Calculated properties

the aqueous cleavage of the Si-N bond of Si(SiH3)3-NHSiH3 (a cluster model of silicon-rich nitride) by F⁻, 3 further explicit waters, etchant at 1 mol/L, associative path / ωB97M-V/SMD//B3LYP-D4 (remark: this method missed its lab check; the vibrations don't confirm a saddle) / Gibbs energy of the third transition state relative to the separated reactants (Si-N breaks, 25 °C) 74.0 kJ/mol